Calculated properties

## LuLaTe6, sheet, +0.75% biaxial strain in its plane
DFT-PBEsol results
remark: doubtful
work function: 5.10 eV

## SrZrTe6, sheet
DFT-PBE results
remark: doubtful
work function: 4.34 eV

## Li2Ga2S3Te, free-standing 2D crystal, lattice parameters set to In2Ga2S3Te values
DFT-PBE results
remark: doubtful
work function: 4.71 eV

## MoVS4, sheet, on the lattice of HfVS4
DFT-PBE results
work function: 5.59 eV

## HfZrBi2Br2, free-standing 2D crystal, biaxial strain ε_∥ = +0.5%
DFT (LDA) results
work function: 4.47 eV

## SbVSe4, free-standing 2D crystal
hybrid DFT (HSE06) results
remark: not the ground state; doubtful: this k-mesh is coarse for a metal
work function: 6.01 eV

## HfSeTe, sheet
DFT-PBEsol results
remark: doubtful
work function: 4.83 eV

## VO2, free-standing 2D crystal
DFT-PBE results
work function: 7.91 eV